With CCSD(T)//ωB97X-D3(BJ), we obtain for the gas-phase dissociative electron attachment e⁻ + HfCpF2 → HfCpF + F⁻ (remark: not checked against measurements) a thermochemical threshold energy at 0 K of 3.43 eV.
Calculations on (cyclopentadienyl)tris(dimethylamido)hafnium adsorbed on a full inhibitor layer of pivalic acid (bound by tBuCOOH + NH2* → C5H9O2* + NH3; 3.4 per nm²) on amorphous Si₃N₄ film surface with NH₂ and NH site densities of 4.3 and 4.3 nm⁻², respectively (lateral cell area: 1.16 nm²) with HSE06-D3(BJ)//r2SCAN+rVV10 (remark: not checked against measurements; one patch of a glass that a learned potential made; the slab has a lower form) yield a molecular adsorption energy (negative if bound) of -0.75 eV.